Simulation summary

Compound & Space group & System & Theory & Total energy minus that of the Cm configuration in which 67% of pairs are unlike [meV/atom] \\
\hline
Cd2Zn3SeSTe3 & Cm & - & Stillinger-Weber (force field) & -3.805 \\
MgHgZn$_2$TeSe$_3$ & Cm & Cm order with 50% unlike pairs & hybrid DFT (HSE06) & -4.933 \\